DFT results

According to PET-OMAD-S (machine-learned potential), In substituting for Sn in SrIrZnSn [R3m] (1 in 8) has a substitution energy of 0.4 eV.
At the HSE06 hybrid DFT level, tetragonal Nb4Mo(110) [#87] (d_slab = 10.3 Å) (remark: doubtful: it includes the strain energy of another functional's geometry) shows a surface formation energy of 2.5 J m⁻².
According to rSCAN, rhombohedral LaTlSeTe(11-20) [#160] (d_slab = 6.7 Å) (remark: doubtful: it includes the strain energy of another functional's geometry) has a surface formation energy of 0.6 J m⁻².
At the DFT (PBEsol) level, a film, in (110) orientation, of CeAl (thickness t ≈ 9 Å) shows an a of 5.212 Å, a b lattice parameter of 5.933 Å, a mean nearest-neighbour (NN) spacing of 2.792 Å and a height difference Δz between the highest and lowest atoms of 7.084 Å.